First-principles data

At the rev-vdW-DF2//r²SCAN+rVV10 level, the reaction O-H* + Hf(NEtMe)4 → O-Hf(NEtMe)3* + HNEtMe (Hf(NEtMe)4 = tetrakis(ethylmethylamido)hafnium) at a full inhibitor layer of aniline (bound by aniline + OH* → C6H6N* + H2O; 4.2 per nm²), less one molecule per cell, on amorphous HfO$_2$ with 6.7×10¹⁴ OH/cm² (1.19 nm² cell) (remark: not checked against measurements; a surface atom is drawn up, over an unknown barrier; an unconfirmed saddle; one patch of a glass that a learned potential made) shows an apparent activation energy relative to the separated reactants of 0.25 eV and an E$_{TS}$(inhibited) − E$_{TS}$(uninhibited), each at its best site of 2.00 eV.
At the ωB97M-V//r²SCAN+rVV10 level, the reaction O-[C4H12NSi]* + MoCp2H2 → O-MoH(C5H5)2* + [C4H12NSi]H (MoCp2H2 = bis(cyclopentadienyl)dihydridomolybdenum) at a full inhibitor layer of bis(dimethylamino)dimethylsilane (bound by SiMe2(NMe2)2 + H* → SiC4H12N* + C2H7N; 2.1 per nm²), less one molecule per cell, on amorphous SiO$_2$ with 4.1×10¹⁴ OH/cm² (1.45 nm² cell) (remark: not checked against measurements; an unconfirmed saddle; one patch of a glass that a learned potential made; the reference layer relaxed to a lower form; the slab has a lower form) shows an apparent activation energy relative to the separated reactants of 2.27 eV and a transition-state energy relative to the adsorbed state of 3.15 eV.
At the optB88-vdW//r²SCAN+rVV10 level, the reaction [C6H6N]* + HfCpCl3 → Cl* + [C6H6N]Hf(C5H5)Cl2 (HfCpCl3 = trichloro(cyclopentadienyl)hafnium) at a full inhibitor layer of aniline (bound by aniline → C6H6N* + ½ H2; 5.4 per nm²), less one molecule per cell, on bare Cu(111) (1.48 nm² cell) (remark: not checked against measurements; a lower path may exist) shows an apparent activation energy relative to the separated reactants of 2.03 eV and a transition-state energy relative to the adsorbed state of 2.75 eV.
At the optB88-vdW//r²SCAN+rVV10 level, the reaction MoCl5 → MoCl4* + Cl* at a full inhibitor layer of butylamine (bound by BuNH2 → C4H10N* + ½ H2; 6.1 per nm²) on bare W(110) (1.48 nm² cell) (remark: not checked against measurements; the top may be a constrained point on the way into the layer) shows an apparent activation energy relative to the separated reactants of 1.63 eV and an E$_{TS}$(inhibited) − E$_{TS}$(uninhibited), each at its best site of 7.63 eV.
According to r²SCAN+rVV10, the reaction [C2H3O2]* + Ru(cymene)(chd) → [C2H3O2]Ru(cymene)* + chd (Ru(cymene)(chd) = (1,3-cyclohexadiene)(p-cymene)ruthenium) at a full inhibitor layer of acetic acid (bound by AcOH → C2H3O2* + ½ H2; 7.6 per nm²) on clean Ru(0001) surface (1.57 nm² cell) (remark: not checked against measurements; from a constrained structure, not a true saddle; the constraint may raise the top) has an apparent activation energy relative to the separated reactants of 2.67 eV and a transition-state energy relative to the adsorbed state of 3.25 eV.
At the r²SCAN+rVV10 level, the reaction HCOOH → O2CH* + H* (by O-H scission) on amorphous Al2O3 with 7.2 OH per nm² (1.11 nm² cell) (remark: this method missed its lab check on barriers; one patch of a glass that a learned potential made; the slab has a lower form) shows an apparent activation energy relative to the separated reactants of -1.12 eV.
At the rev-vdW-DF2//r²SCAN+rVV10 level, the reaction WCl5 → WCl4* + Cl* at a full inhibitor layer of acetylacetone (enol) (bound by Hacac → C5H7O2* + ½ H2; 3.4 per nm²) on bare TiN(100) surface (1.78 nm² cell) (remark: not checked against measurements) shows an apparent activation energy relative to the separated reactants of 0.34 eV, an E$_{TS}$(inhibited) − E$_{TS}$(uninhibited), each at its best site of 4.60 eV and an energy of the adsorbed products relative to the separated reactants of -0.43 eV.
According to HSE06-D3(BJ)//r²SCAN+rVV10, the reaction [C2F3O2]* + MoO2Cl2 → Cl* + [C2F3O2]MoO2Cl at a full inhibitor layer of CF3COOH (bound by CF3COOH + NH2* → C2O2F3* + NH3; 3.4 per nm²) on amorphous Si3N4 with 4.3 NH2 and 4.3 NH per nm² (1.16 nm² cell) (remark: not checked against measurements; its edge-sharing tetrahedra may be unusually reactive; one patch of a glass that a learned potential made; the slab has a lower form) has an apparent activation energy relative to the separated reactants of 1.27 eV, a transition-state energy relative to the adsorbed state of 2.11 eV, an energy of the adsorbed products relative to the separated reactants of 0.14 eV and an overall reaction energy, separated reactants to separated products of 0.65 eV.
At the PBE0-D3(BJ) on r²SCAN+rVV10 geometries level, the reaction Si-O + NH3 → Si-NH2 + H-O of one molecule with one Si-O bond in organosilicate glass (SiCOH) with two methyl groups to three Si (modelled as Si27C18O45H54) (at one 1.63 Å bond picked for a low product, with the attacked Si bonded to 3 O and 1 C, and the leaving O to 2 Si at an angle of 138° to the bond) (remark: barely checked against measurements; the glass is a bond-switching model; probably about 0.2 eV too low, to judge by coupled cluster on molecules) shows an energy of the transition state with respect to the separated reactants (free molecule and glass) of 1.04 eV and a transition-state energy above the molecule's lowest state beside the bond of 0.68 eV.
According to r²SCAN+rVV10, the reaction O-H* + RuO4 → O* and (RuO4·H)* on disordered RuO$_2$ on Ru(0001) with an OH density of 3.8 nm⁻² (ruthenium native-oxide model) (1.57 nm² cell) (remark: this method missed its lab check on barriers; one patch of a glass that a learned potential made; other bonds change too) has an apparent activation energy relative to the separated reactants of -1.50 eV.
At the PBE0-D3(BJ) on r²SCAN+rVV10 geometries level, the reaction Si-H + H2O → Si-OH + H2 of one molecule with one Si-H bond in non-crystalline SiCN hydrogenated to 39 at.% H (cell formula Si$_{36}$N$_{22}$C$_{28}$H$_{54}$) (at one 1.49 Å bond picked for a low transition state, with the attacked Si bonded to 1 H, 2 N and 1 C, and the leaving H to 1 Si) (remark: barely checked against measurements; the glass is a bond-switching model; other bonds change too; probably about 0.2 eV too low, to judge by coupled cluster on molecules) shows an energy of the transition state with respect to the separated reactants (free molecule and glass) of 1.29 eV and a transition-state energy above the molecule's lowest state beside the bond of 1.67 eV.
According to r²SCAN+rVV10, the reaction Si(OH)(OtBu)3 → Si(OH)(OtBu)2* + OtBu* (Si(OH)(OtBu)3 = tris(tert-butoxy)(hydroxy)silane) on bare Mo(110) (1.12 nm² cell) (remark: this method missed its lab check on barriers; crowded by its periodic images) has an apparent activation energy relative to the separated reactants of -1.68 eV.
According to rev-vdW-DF2//r²SCAN+rVV10, the reaction RuO4 → RuO3* + O* on Cu$_2$O(100) with 5.6 bridging OH per 100 Å² (model for the native oxide on copper) (1.43 nm² cell) (remark: r2SCAN+rVV10 missed its lab check on barriers; a lower path may exist; a spin crossing wasn't calculated; a structure isn't fully relaxed; its electronic state is in doubt) has an apparent activation energy relative to the separated reactants of -0.37 eV.